* NbP (space group I41md): PBEsol mean atomic volume 15.5 Å³ per atom
* Ge3N8Si3 (space group Pm), -2.25% uniaxial strain along [010]: PET-MAD-S 1.6 (machine-learned potential) mean atomic volume 11.2 Å³ per atom